Simulation summary

Within PBEsol, the Si impurity on the (111) surface of cobalt metal (Co) (space group Fm-3m, No. 225) (unreconstructed, with the B step (close-packed, with a triangular microfacet), on the vicinal (332) surface with terraces 11.3 Å wide, one Si per 7.3 Å of step, with Si attached to the step as an adatom) is found to have a height above the unrelaxed step edge of -0.21 Å, an offset from the unrelaxed step edge towards the lower terrace of 1.96 Å and a shortest Si-Co distance of 2.28 Å.
an O vacancy near the interface of amorphous HfO2 on monolayer WSe2 (2.5 Å into the amorphous HfO2 from interface 1, at a site bonded to 3 Hf) was studied in TASK (remark: one site in one model; one charge is only metastable; the same calculation in HSE06 missed its lab check), where its transition level above valence band of monolayer WSe2 (+1/0) equals 1.71 eV.
Within r2SCAN ΔSCF on r2SCAN+rVV10 geometries, a C atom (bonded to 3 H and C; one of 4 alike) of intact adsorbed Si(OEt)4 on unpassivated germanium (100) in the p(2×2) tilted-dimer structure (coverage 0.78 per nm²) (remark: not checked against measurements) is found to have a core-level C 1s binding-energy shift (relative to C bonded to 3 H and C in gaseous Si(OEt)4) of -0.50 eV, an initial-state part of the C 1s shift (relative to C bonded to 3 H and C in gaseous Si(OEt)4) of 1.03 eV and a final-state (screening) part of the C 1s shift (relative to C bonded to 3 H and C in gaseous Si(OEt)4) of -1.53 eV.
Within PBEsol on r2SCAN+rVV10 geometries, a wurtzite AlN(0001) film sandwiched between two Pt(111) electrodes under short-circuit boundary conditions (8 cation planes thick, fcc Pt strained to fit the film, abrupt single-domain model, with 1 N added for each outermost cation at its top interface, polarized away from the top interface) (remark: not checked against measurements; an electrode reconstructed) is found to have an out-of-plane electric field in the film (negative if it opposes the polarization) of -2.8 MV/cm.
the insertion reaction RhH(CO)4 + SiF2 → Rh(SiHF2)(CO)4 in the gas phase was studied in ωB97X-D3(BJ), where its activation entropy at 298 K and 1 bar (from separated reactants, singlet path) equals -166.5 J/(mol K) and its zero-point contribution to the activation enthalpy (from separated reactants, singlet path) equals 4.0 kJ/mol.
a substrate-free Hf0.5Zr0.5O2 film 8 cation layers thick, cut parallel to the (100) plane of the tetragonal P42/nmc crystal (indexed on a 3.6 × 3.6 × 5.2 Å cell, Hf and Zr in alternate planes, with 1 × (O replaced by NH) on each face per 37 Å² cell) was studied in r2SCAN+rVV10 (remark: not checked against measurements; it may have no barrier to the lower form; only metastable), where its effective coordination number in cation layer 1 (counted from the surface, mean of both faces) equals 5.4, its effective coordination number in cation layer 3 (counted from the surface, mean of both faces) equals 7.1 and its effective coordination number in cation layer 4 (counted from the surface, mean of both faces) equals 6.9.
Within ωB97M-V/SMD//B3LYP-D4, NH4⁺-assisted cleavage by F⁻ of the Ge–Si bond in a GeH2(OH)-SiH3 cluster representing SiGe in water (3 further explicit waters, etchant at 1 mol/L, its parts already together, associative path) (remark: this method missed its lab check; ωB97M-V's barriers for Ge and SiGe are far above those from measured etch rates) is found to have a Gibbs energy barrier at 25 °C (largest rise from the reactants or any minimum reached first) of 135.0 kJ/mol and a log10 of the Eyring rate per bond in s⁻¹ (25 °C, 1 mol/L of preassociated etchant) of -10.9.
Within DD-PBE0, H at an interstitial site in amorphous In-Ga-Zn oxide (In:Ga:Zn = 10:1:1 at. ratio) (177-atom sample no. 7) (remark: a learned potential made the glass; the activation energy is too high, to judge by measurements) is found to have a long-range migration barrier from the deepest site (charge +1) of 1.26 eV.
Interstitial Co in Zn2SnO4 (space group P4122) was studied in DD-RSH-CAM (remark: the guest may have taken a host atom's site; this charge state isn't settled), where its distance from the Co atom to its nearest neighbour, O (charge +3) equals 1.94 Å and its distance from the Co atom to its nearest neighbour, O (charge +2) equals 2.05 Å.
An In atom (bonded to 5 O and 1 H; to 6 O without the defect; 1.93 Å from the defect) at an O vacancy holding two H (charge 0; as two H on metals; the missing O was bonded to 1 In and 3 Zn; nearest metals Zn at 1.8 Å, In at 1.9 Å, Zn at 2.0 Å, Zn at 3.2 Å and Zn at 3.2 Å) in a-InGaZnO4 at a low density of 4.75 g/cm³ was studied in HSE06 on r2SCAN geometries (remark: such values missed their lab check, which had only other elements; a learned potential made the glass; includes a lasting rearrangement of the glass), where its quadrupole coupling C_Q of ¹¹⁵In equals -123 MHz.
Within HISS, N_O near the a-SiO2/a-InGaZnO4 interface (3.0 Å into the amorphous InGaZnO4 from interface 1) (remark: one site in one model; the glass itself may hold the carrier; includes a wider rearrangement of the stack; an unsure charge correction; the same calculation in HSE06 missed its lab check) is found to have a transition level above valence band of amorphous InGaZnO4 (+5/-1) of 2.82 eV.
Within r2SCAN on r2SCAN+rVV10 geometries, a surface Rh atom (bonded to H and 9 Rh; level with the adsorbate-free surface's top heavy atom; one of 3 alike) beside the adsorbed product of the step Et* → CH2=CH2* + H* (earlier: Et is adsorbed alone) on clean Rh(111) (coverage 1.01 per nm²) (remark: the product may have lower forms) is found to have a Bader charge of Rh (ground state) of 0.01 e and a Bader charge of Rh (with the core hole, counting its charge) of -0.11 e.
Within r2SCAN with HSE06 band edges, Fe incorporated on the Si sublattice in zircon-type hafnium(IV) silicate (remark: this method missed its lab check on levels) is found to have a zero phonon line (electron capture at charge 0) of 4.83 eV, a relaxation energy (electron capture at charge 0) of 1.14 eV, a mean phonon energy (electron capture at charge 0) of 87 meV, a lower bound on the Huang Rhys factor (electron capture at charge 0) of 13.2, a classical barrier to nonradiative capture (electron capture at charge 0) of 2.99 eV and an emission width at 300 K (electron capture at charge 0) of 0.77 eV.
Within LAK on r2SCAN geometries, an O atom (bonded to 1 In and 2 Ga; 3.12 Å from the defect) at an O vacancy (charge +2; the missing O was bonded to 3 In and 1 Ga; nearest metals In at 2.3 Å, In at 2.3 Å, Ga at 2.5 Å, In at 2.9 Å and Ga at 3.6 Å) in non-crystalline In-Ga oxide of metal composition In:Ga = 1:2 (remark: such values missed their lab check; a learned potential made the glass; includes a lasting rearrangement of the glass) is found to have a quadrupole coupling C_Q of ¹⁷O of 3.98 MHz.
A defect pair of Ge incorporated on the Ga sublattice and Fe incorporated on the Ga sublattice in wurtzite gallium mononitride (charge 0, spin 2, about C1 symmetry, nucleus: N with 1 Ge at 1.83 Å, 2 Ga at 1.95 Å and 1 Fe at 2.10 Å, 2.1 Å from the atom with the most spin) was studied in PBEsol on HSE06 geometries, where its isotropic ¹⁴N hyperfine coupling a equals 2.82 MHz, its axial ¹⁴N hyperfine coupling b (A∥ = a + 2b) equals 0.73 MHz, its quadrupole coupling eQVzz/h of ¹⁴N equals -1.54 MHz and its net spin on the atom (in its Voronoi cell) equals 0.076 electrons.
Within harmonic transition-state theory on r2SCAN+rVV10//rev-vdW-DF2, the elementary step Al(C2H5)3* ⟶ Al(C2H5)2* + C2H5* on Al3Ta(110) (Al termination) precovered with 7.2 CH3/nm² (1.4 nm² cell) (remark: the same calculation in rev-vdW-DF2 missed its lab check on clean surfaces' barriers; it may split as it lands; the layer has a lower arrangement that the search missed; only an estimate, as no saddle converged; may be too fast, as any rise to the separated fragments isn't counted) is found to have a log10 of the forward rate constant in s⁻¹ (200 °C) of -7.5, a log10 of the forward rate constant in s⁻¹ (300 °C) of -4.4 and a log10 of the forward rate constant in s⁻¹ (400 °C) of -2.2.